crystal; space group; functional; atomic volume [Å3/atom]
orthorhombic C2 Ge3 Pb3; Pmm2; DFT-PBEsol; 21.0